First-principles data

When selenium at the nitrogen position in anosovite-type Ta3N5 (occupying 8f with 3 Ta neighbours at an average 2.01 Å) is calculated with HSE06 + a hydrogenic model with r2SCAN's band mass (remark: this method missed its lab check), the transition level ε(0/+) measured from the VBM is 2.27 eV and the transition level ε(0/+) measured down from the CBM is 0.00 eV.
When ruthenium at the indium position in cubic ordered In0.25Al0.75As [P-43m] (chemically ordered alloy) is calculated with hybrid DFT (HSE06) (remark: less sure for a partly filled d or f shell), the transition level ε(0/+) measured from the VBM is 0.80 eV, the transition level ε(0/+) measured down from the CBM is 1.35 eV, the transition level ε(−/0) measured from the VBM is 1.42 eV, the transition level ε(−/0) measured down from the CBM is 0.73 eV, the transition level ε(2−/−) measured from the VBM is 1.81 eV and the transition level ε(2−/−) measured down from the CBM is 0.34 eV.
We ran HISS on a cadmium–magnesium defect pair (Cd_Ga–Mg_Ga) in wurtzite GaN [P63mc] (total magnetization (μB): 1 for q = -1, 0 for q = -2) (remark: the pair isn't bound at some charges; this method missed its lab check) and found that its transition level ε(2−/−) measured from the VBM is 1.49 eV and its transition level ε(2−/−) measured down from the CBM is 2.57 eV.
When Zr_ad on free-standing ML h-BN is calculated with r2SCAN+rVV10 (remark: the electrons may not be bound; such values missed their lab check), the transition level ε(−/0) measured from the VBM is 5.00 eV and the defect level ε(0/-1) with respect to the vacuum level is -1.04 eV.
We ran hybrid DFT (HSE06) on a carbon–copper defect pair (C_O–Cu_i) in alpha-quartz SiO2 [P3221] (ground-state structure at each charge state q) (remark: the spin is unsure; not checked against measurements) and found that its transition level ε(0/+) measured from the VBM is 3.09 eV, its pressure coefficient of the (+1/0) charge transition level with respect to the valence band edge is 52 meV/GPa and its pressure coefficient of EC − ε(+1/0) is 53 meV/GPa.
We ran DD-r2SCAN on an aluminum–chlorine defect pair (Al_Si–Cl_C) in 4H-SiC (ground-state structure at each charge state q) (remark: not checked against measurements) and found that its transition level ε(0/+) measured from the VBM is 2.62 eV, its pressure coefficient of the (+1/0) charge transition level with respect to the valence band edge is 5 meV/GPa and its pressure coefficient of EC − ε(+1/0) is -2 meV/GPa.
When iron on a lattice site in cubic diamond (C) (ground-state structure at each charge state q) is calculated with hybrid DFT (HSE06), the transition level ε(−/0) measured from the VBM is 3.99 eV, the pressure coefficient of the (0/-1) charge transition level with respect to the valence band edge is 5 meV/GPa and the pressure coefficient of EC − ε(0/-1) is 0 meV/GPa.